According to r2SCAN+rVV10, C22H14O3 (No. 2) has an electrons per atom (filled shells, C 2p) of 2.8, a band centre from the valence band top (filled shells, C 2p) of -4.52 eV, an electrons per atom (filled shells, H 1s) of 0.7, a band centre from the valence band top (filled shells, H 1s) of -5.36 eV, an electrons per atom (filled shells, O 2p) of 4.5 and a band centre from the valence band top (filled shells, O 2p) of -3.80 eV. According to r2SCAN+rVV10, Ca2SrBaSb2O (No. 107) has a volume of 28.8 Å³/atom.